First-principles data

Crystal, Space group, Case, Functional, Computed E_gap [eV]
CdZnTe₂, No. 160, -, HSE06@PBE, 1.57
cubic perovskite caesium calcium fluoride, No. 221, -, GW (G0W0@PBE), 10.40
Li₂TaNbO₆, No. 5, "(001) biaxial strain, ε = -2.25%", HSE06@PBE, 5.49
K₂AgGaF₆, No. 225, -, SCAN, 2.55